δ-TiH2 in Fm-3m, (110) surface, 10.8 Å film by DFT-r2SCAN => slab thickness between the outermost nuclei 9.480 Å, shortest interatomic contact 1.785 Å
marcasite FeTe2 in Pnnm, (001) surface, 7.7 Å film by optB88-vdW => workfunction 4.62 eV
ScGaZnO$_{4}$ (11$\bar{2}$0) in #160, slab thickness = 4.9 Å by DFT (LDA) => E$_{vac}$ − E$_{CBM}$ 3.36 eV
Na$_{5}$C$_{3}$N$_{6}$ in #229, hydrogen replacing carbon, substituted fraction x = 1/6 by optB86b-vdW (remark: doubtful: it includes the strain energy of another functional's geometry) => substitution energy 6.69 eV
Al$_{3}$S$_{4}$ in #227, neutral aluminum vacancy (6-fold site), calculated in a cell of 56 atoms by AM05 => mean density of states in a window of roughly ±0.4 eV centred on E$_{F}$ 0.168 states/eV per atom
2H-tungsten(IV) telluride, two-dimensional crystal, 3-layer by r2SCAN+rVV10 => cleavage energy 0.38 J/m²
Mn$_{2}$TeSe in #166 by DFT-PBEsol => calculated energy gap between occupied and unoccupied states 0.000 eV
SrF$_{2}$ (strontium difluoride), thin (111)-oriented layer, ≈10 Å thick, F → Cl substitution at the outermost F sites by revPBE+D3(BJ) => ionization energy 8.57 eV
NbSiC$_{2}$ in #160 by DFT-PBE => a-axis lattice constant 3.208 Å, unit cell dimension c 16.69 Å
In$_{4}$AlN$_{2}$Sb$_{3}$ (11$\bar{2}$0) in #160, slab thickness = 6.2 Å by PET-MAD-S 1.6 (machine-learned potential) => surface energy per unit area 0.34 J/m²
KAgO$_{2}$ in #14 by MACE-MPA-0 (machine-learned potential) => K$_{0}$ 51 GPa
Hf$_{6}$C$_{5}$ in #12, neutral hafnium vacancy (site 1 of 2), carbon-rich, 33 atoms/cell by PET-OMAD-S (machine-learned potential) => energy of formation 5.17 eV
TaSe2 in P63/mmc, neutral O interstitial, 24-atom cell by SCAN => mean density of states in a window of roughly ±0.4 eV centred on E$_{F}$ 0.446 states/eV per atom
NbRu$_{2}$Al (110) in #123, slab thickness = 8.8 Å by DFT-PBE => average nearest-neighbour interatomic distance 2.605 Å, slab thickness between the outermost nuclei 6.740 Å, shortest interatomic contact 2.545 Å
ZrBr (zirconium(I) bromide) in #166, two-dimensional crystal, 2-layer by PBE+D3(BJ) => calculated bandgap energy 0.00 eV
SiGe (010) in #40, hydrogen-terminated film, 16.6 Å thick by PBE0@PBE => calculated bandgap energy 2.05 eV; vs experiment: Si0.5Ge0.5 (alloy, amorphous): optical gap = 1.43 eV (film, hydrogenated a-Si,Ge:H, about 50 at.% Ge, magnetron sputtered, Tauc plot)
dhcp Co in P63/mmc, (0001) surface, 4.0 Å film by DFT-PBEsol => surface energy per unit area 2.45 J/m²; vs experiment: Co (Fm-3m): mean surface energy = 1.95 J/m² (solid-vapour, near melting point)
BeZnSTe (010) in #8, slab thickness = 9.7 Å by HSE06@PBE => calculated direct gap E$_{g}$,dir 2.931 eV
C40 tantalum disilicide (0001), slab thickness = 8.7 Å by revPBE (remark: doubtful: it includes the strain energy of another functional's geometry) => surface energy per unit area 2.19 J/m²
NbWS$_{2}$Se$_{2}$ in #8 by PBE+D3(BJ) => a-axis lattice constant 12.20 Å, lattice parameter b 3.296 Å, unit cell dimension c 5.720 Å
HfZrN$_{2}$Cl$_{2}$, tellurium replacing chlorine (next to 3 Hf and 3 N) in a sheet, substituted fraction x = 1/8 by DFT-PBEsol => workfunction 5.95 eV
TaNbC in #156 by DFT-PBE => mean atomic volume 14.0 Å³ per atom
Si$_{2}$P$_{2}$O (010) in #36, slab thickness = 9.5 Å by DFT (LDA) (remark: doubtful: it includes the strain energy of another functional's geometry) => surface energy per unit area 0.92 J/m²
TiTaNbAl$_{9}$ in #42, gallium replacing aluminum (next to 8 Al, 1 Nb, 1 Ta and 2 Ti), substituted fraction x = 1/27 by DFT-PBE => a-axis lattice constant 5.442 Å, lattice parameter b 8.626 Å, unit cell dimension c 16.32 Å, average bond length at the dopant site (12 nearest neighbors) 2.836 Å, per-atom volume change ΔV/V$_{0}$ 0.029 %
TaRu3 in Pm-3m, neutral Ru vacancy, 32-atom cell by DFT-r2SCAN => average outward breathing displacement of the defect's nearest neighbours -0.019 Å, maximum host-atom displacement 0.033 Å
WMoS$_{2}$Te$_{2}$ in #187 by HSEsol => calculated energy gap between occupied and unoccupied states 0.000 eV
Cu$_{2}$InScO$_{4}$ (11$\bar{2}$0) in #164, slab thickness = 6.5 Å by r2SCAN+D3(BJ) => ionization energy 4.49 eV
CdSiN2 in R3m, neutral Cd vacancy, 28-atom cell by DFT-PBE => net spin magnetization integrated over the cell 2.072 μB, max. atomic spin moment m$_{s}$ 0.332 μB
Au$_{2}$O$_{3}$ (gold sesquioxide) in #43, (010) face, slab thickness = 9.6 Å by DFT-PBE (remark: doubtful: it includes the strain energy of another functional's geometry) => surface energy per unit area 1.10 J/m²
CsSbF$_{6}$ (caesium hexafluoroantimonate) in #148, (11$\bar{2}$0) face, slab thickness = 8.2 Å by DFT-PBE => surface energy per unit area 0.07 J/m²
defect chalcopyrite CdAl$_{2}$Te$_{4}$ by PET-OMat-S+D3(BJ) (machine-learned potential) => mean atomic volume 31.7 Å³ per atom
Sb$_{4}$Se$_{3}$S$_{3}$, two-dimensional crystal by DFT (LDA) (remark: doubtful) => E$_{vac}$ − E$_{CBM}$ 4.99 eV